Calculated properties

| formula | symmetry | method | magnetic moment [μB per atom] |
|---|---|---|---|
| orthorhombic Co4HfSi4V | Cmmm | RPBE | 0.19 |